Simulation summary

r2SCAN predicts that TlLi2I3 (space group P-4m2) (remark: doubtful) has a hole eff. mass (directional harmonic avg.) of 1.173 m₀.

r2SCAN predicts that ZnMg2AsClI2 (space group Pm) (remark: doubtful) has a hole eff. mass (directional harmonic avg.) of 0.447 m₀.

LDA gives Rb2Pt3Te4 (space group Fmmm) a hole eff. mass (directional harmonic avg.) of 0.240 m₀.

r2SCAN gives AlBiF6 (space group R-3) (remark: doubtful) a hole eff. mass (directional harmonic avg.) of 7.367 m₀.

PBEsol gives Lu3CuO6 (space group P-1) (remark: doubtful) a hole eff. mass (directional harmonic avg.) of 1.244 m₀.

TASK gives Al3In2As4Sb (space group R3m) a hole eff. mass (directional harmonic avg.) of 0.251 m₀.

PBEsol predicts that Cd3Zn2SSe4 (space group Imm2) has a hole eff. mass (directional harmonic avg.) of 0.200 m₀, an isotropic shear modulus μ (Hill approximation) of 20.22 GPa, an isotropic Young's modulus in the Voigt–Reuss–Hill (VRH) scheme of 54.36 GPa, a Poisson's ratio (Hill) of 0.344 and a polycrystalline longitudinal elastic wave velocity vl of 3.966 km/s.

r2SCAN gives LiInS2 (space group P3m1) a hole eff. mass (directional harmonic avg.) of 0.681 m₀.

r²SCAN+SOC gives AlInAg2S2Se2 (space group P1) a hole eff. mass (directional harmonic avg.) of 0.489 m₀.

r2SCAN predicts that ZnCdCs2F6 (space group Fm-3m) (remark: doubtful) has a hole eff. mass (directional harmonic avg.) of 1.125 m₀.

r2SCAN predicts that AuYOS (space group Cmme) (remark: doubtful) has a hole eff. mass (directional harmonic avg.) of 0.333 m₀.

PBEsol gives ordered Mg0.75Hg0.25O (space group P-43m) a hole eff. mass (directional harmonic avg.) of 1.215 m₀, an isotropic shear modulus μ (Hill approximation) of 33.27 GPa, an isotropic Young's modulus in the Voigt–Reuss–Hill (VRH) scheme of 90.84 GPa, an elastic modulus C11 of 134.7 GPa and an elastic modulus C12 of 101.2 GPa.

MVS gives AgBi4LaS8 (space group R3m) a hole eff. mass (directional harmonic avg.) of 1.168 m₀.

LDA predicts that TlKS (space group P3m1) has a hole eff. mass (directional harmonic avg.) of 0.909 m₀.

PBEsol gives AlNaSbH (space group R3m) (remark: doubtful) a hole eff. mass (directional harmonic avg.) of 0.254 m₀.

HISS+SOC predicts that V2SnBaO8 (space group P-3m1) (remark: doubtful) has a hole eff. mass (directional harmonic avg.) of 1.917 m₀.

PBEsol gives Rh2As2SeS (space group P21) (remark: doubtful) a hole eff. mass (directional harmonic avg.) of 0.369 m₀.

BEEF-vdW predicts that YRa2PO6 (space group Fm-3m) (remark: doubtful) has a hole eff. mass (directional harmonic avg.) of 2.143 m₀.

TM gives CdCsP (space group P4/nmm) a hole eff. mass (directional harmonic avg.) of 0.501 m₀.

LDA predicts that Ge2O3 (space group R-3) has a hole eff. mass (directional harmonic avg.) of 0.709 m₀ and a highest Gamma-point phonon wavenumber of the calculated cell of 694.8 1/cm.

rMGGAC predicts that Al2MgTe4 (space group P-42m) (remark: doubtful) has a hole eff. mass (directional harmonic avg.) of 0.759 m₀.

HSE06 predicts that CuPtPS2 (space group Cmc21) has a hole eff. mass (directional harmonic avg.) of 0.454 m₀.

TASK gives ordered Sn0.5Ge0.5Se2 (space group P-42c) a hole eff. mass (directional harmonic avg.) of 0.469 m₀.

HSE06 predicts that NaLaOSe (space group P4/nmm) (remark: doubtful) has a hole eff. mass (directional harmonic avg.) of 0.670 m₀.